DFT results

Cu$_{2}$Sr$_{3}$O$_{7}$ (I4/mmm, No. 139)
functional: r²SCAN
wavelength (dip in reflectance): 480 nm
reflectance (dip in reflectance): 37 %